HfNbTi2O8 (space group #35) by PBE -> calculated energy gap 0.0 eV
GeCrTe3 (space group R-3), +2% biaxial strain in the (0001) plane by LDA+U -> calculated energy gap 0.0 eV; vs lab value: unstrained GeCrTe3 (R-3): band gap 0.6 eV (indirect, approximate)
Pb2LaNbO6 (space group #25) by LDA -> calculated energy gap 1.6 eV
ordered Rb0.6Na0.4Br (space group #139), under 8 GPa by r2SCAN0 -> calculated energy gap 6.8 eV
ZnAg3 (space group #221) by LDA -> calculated energy gap 0.0 eV
alpha-PbO, (001)-plane biaxial strain: -1.5%, cell clamped out of plane by LDA -> calculated energy gap 0.7 eV; vs lab value: unstrained PbO (tetragonal, P4/nmm): band gap 1.9 eV (indirect)
gaspéite (NiCO3) by B3LYP -> calculated energy gap 5.3 eV
GeSi2O6 (space group #21), uniaxial ε_[001] = +3%, ε_⊥ = 0 by HSE06@PBE -> calculated energy gap 6.5 eV